Calculated properties

Compound & Case & Theory & Result \\
\hline
gaseous Li(Me-amd) & Me-amd: N,N'-dimethylacetamidinato & PBE0-D3(BJ) & Li-N distance (centre to ligand) 1.870 Å; intrinsic atomic orbital charge on the central Li 0.83 e; Bader charge on the central Li 0.91 e \\
gaseous Li(iPr-amd) & iPr-amd: N,N'-diisopropylacetamidinato & PBE0-D3(BJ) & Li-N distance (centre to ligand) 1.873 Å; intrinsic atomic orbital charge on the central Li 0.83 e; Bader charge on the central Li 0.91 e \\
gaseous [Li(NMe2)]2 & - & PBE0-D3(BJ) & Li-N distance (centre to ligand) 1.922 Å; intrinsic atomic orbital charge on the central Li 0.84 e; Bader charge on the central Li 0.89 e; distance between the two central atoms 2.267 Å \\